Task: estimate the vdW-DF-cx result for a nanosheet of Se4SnZr in No. 10 (2-layer-thick film).
Answer: workfunction 5.9 eV

Task: estimate the DFT-PBE result for a tantalum substitutional on titanium in Ba2O6TiZr in No. 225 (sublattice concentration 1/4).
Answer: unit cell dimension a 8.292 Å, average bond length at the dopant site (6 nearest neighbors) 2.012 Å and relative change in mean atomic volume 1.145 %

Q: What does HSE06@PBE give for NaSSbSe(11-20) surface in No. 160 (8.1 Å thick film)?
A: The calculated smallest direct gap is 2.254 eV.

Task: estimate the DFT (LDA) result for Cd2S2SeZn(11-20) surface in No. 156 (8.3 Å thick film).
Answer: calculated smallest direct gap 1.534 eV

Task: estimate the r2SCAN+rVV10 result for Mo2WSn6 in C222 (remark: doubtful: it includes the strain energy of another functional's geometry).
Answer: mixing energy relative to MoSn2 and WSn2 in the P6222 structure -2.610 meV atom⁻¹

Task: estimate the Stillinger-Weber (force field) result for S2SeTe3Zn6 in No. 115.
Answer: single-crystal elastic constant C44 37.56 GPa, highest Γ-point phonon frequency of the simulation cell 419.9 1/cm and mixing energy relative to Zn6S5Se and Zn6Te5Se in the P-4m2 structure 29.63 meV atom⁻¹

Task: estimate the DFT-PBE result for a nitrogen substitutional on oxygen in CaCl2-type O2Ti (-1.5% biaxial strain in the (100) plane, 1/32 doping).
Answer: unit cell dimension a 4.574 Å, lattice constant b 4.746 Å, c-axis length 2.919 Å, average bond length at the dopant site (3 nearest neighbors) 2.011 Å and relative change in mean atomic volume 0.356 %

Q: What does DFT (LDA) give for a chlorine substitutional on oxygen (next to 3 Mg and 2 Zn) in MgO2Zn in No. 187 (sublattice concentration 1/16) (remark: doubtful: it includes the strain energy of another functional's geometry)?
A: The ΔE_sub is 4.8 eV.

Q: What does PET-OMat-S (machine-learned potential) give for Si(001) surface (d_slab = 8.2 Å, hydrogen termination)?
A: The surface energy referenced to the bulk and molecular H2 is 0.386 J/m2.

Task: estimate the DFT-PBEsol result for Ni2Rh3Ru in No. 12.
Answer: mean nearest-neighbour (NN) distance of rhodium for a coordination number of 12 2.613 Å

Q: What does DFT-PBEsol give for Ti4NiPt3Si4 in P-43m?
A: The conduction-band effective mass is 1.35 m₀.

Task: estimate the DFT-PBE result for GeRuS(100) surface in No. 31 (5.9 Å thick film).
Answer: surface energy per unit area 1.3 J/m2

Q: What does DFT-PBE give for an arsenic substitutional on germanium in C3GeSi4 in No. 215 (sublattice concentration 1/4)?
A: The unit cell dimension a is 4.677 Å, the average bond length at the dopant site (4 nearest neighbors) is 2.256 Å and the relative change in mean atomic volume is -0.567 %.

Q: What does PBE+D3(BJ) give for a nanosheet of FeNbSe4 in No. 8 (3-layer-thick film) (remark: doubtful)?
A: The calculated Eg is 0.0 eV.

Q: What does r2SCAN+rVV10 give for N substituting for O (site 2 of 2) in ZnFe2HfO6 in R3 (1 in 24)?
A: The net μ_spin per cell is 1 μB and the largest atomic spin magnetic moment is 3.794 μB.

Task: estimate the SCC-DFTB+LJ (tight binding) result for a nanosheet of C in No. 69 (1 monolayer).
Answer: calculated Eg 0.0 eV
In the lab, C (graphene, P6/mmm) shows a band gap of 0.0 eV (monolayer).